When a Sr_Al center in w-AlN (charge 0, spin 1/2, about Cs symmetry, nucleus: Al with 4 N at 1.87 to 1.90 Å, 3.19 Å from the atom with the most spin) is calculated with DD-PBE0 on HSE06 geometries (remark: the isotropic part lacks core polarization), the ²⁷Al Fermi contact coupling A_iso is 1.42 MHz and the ²⁷Al dipolar hyperfine coupling b (A∥ = a_iso + 2b) is 0.72 MHz.